Formula  Symmetry  System  Theory  Remark  Result
bare Ni(111)  -  ordered monolayer of the thiol C6H6S (R-SH → RS* + ½ H2, R = phenyl), 3.85 molecules per nm², 2 per cell  rev-vdW-DF2  this kind of calculation missed its lab check; such changes were mostly too negative; a ring has leant over, and binds through its carbons  overlayer-induced change in work function ΔW -1.71 eV
gas-phase ligand-exchange reaction HfH2(CH3O)2 + AlH3 → HfH3(CH3O) + AlH2(CH3O)  -  -  ωB97X-D3(BJ)  -  Hf-H bond length in the first product (bond formed by the reaction) 1.87 Å; Mayer bond order of the new Hf-H bond in the first product 0.96; Hf Hirshfeld charge (first product) 0.73 e; Al-O bond length in the second product (bond formed by the reaction) 1.69 Å; Al–O Mayer bond order in the second product (new bond) 1.17; Hirshfeld charge on Al in the second product 0.56 e
FE Hf0.5Zr0.5O2 (orthorhombic, Pca21, (001) orientation) contacted on both sides by TaC(001) electrodes shorted together  -  8-cation-layer ordered-alloy film, NaCl-type TaC coherently strained to it, single domain, atomically abrupt interfaces, cubic fluorite as the polarization reference  PBEsol on r2SCAN+rVV10 geometries  not checked against measurements; the electrode is strained by up to 5.3%  electric field across the film thickness (negative when opposing the polarisation) -8.0 MV/cm
monoclinic gallium oxide  -  Be_Ga, 4i Wyckoff site, 4 O neighbours, mean distance 1.85 Å  DD-RSH-CAM  this charge state isn't settled  nearest-neighbor Be-O distance (charge state +3) 1.52 Å; distance of the Be atom from the lattice site, charge +3 1.63 Å
NiSi2  Fm-3m  Li on Ni's site  r²SCAN  -  partial charge on lithium from Bader analysis 0.79 e; atomic magnetic moment of lithium 0 μ_B; Ω_rel 4.3 Å³; shortest Li-Si interatomic distance 2.35 Å
Zr(CH3C(CH2)CH3)Br3* -> ZrBr3* + CH3C(CH2)CH3* on D023-ZrAl3(110), Al terminated  -  -  RPBE//rev-vdW-DF2  close to its periodic image, so may depend on the cell's size  transition-state energy relative to the adsorbed reactant 0.99 eV
intermediate 1 in the scission of the Si-O bond of SiO2 (cluster model Si(OSiH3)3-OSiH3) by the H2F3⁻ anion in an aqueous medium  -  3 further explicit waters, etchant at 1 mol/L, associative path; at this point: adduct  B3LYP-D4/C-PCM  -  d(Si–O) for the bond to the leaving group 1.747 Å; internuclear separation R(Si–F) of the new bond 1.778 Å; angle between the newly formed bond and the leaving-group bond 180 °
Ta2AlC  P63/mmc  Zr on Ta's site  PBEsol on r2SCAN geometries  not checked against measurements  Zr impurity formation energy, referenced to bulk Zr and bulk Ta -0.38 eV